Calculations on SrBiO$_2$I (Cmcm) (uniaxial strain ε = -0.5% along [100]) with DFT (r2SCAN) yield an electron effective mass of 0.56 electron masses. Calculations on PbGe3Si2N8 (Pm) with PBE+D3 yield an electron effective mass of 0.33 electron masses.